PbCdSe2 in Cm by r2SCAN+rVV10 => average Cd-site bond length (3 nearest neighbors) 2.687 Å
CdS2Sn in #8 by PBE+D3(BJ) => average Cd-site bond length (3 nearest neighbors) 2.719 Å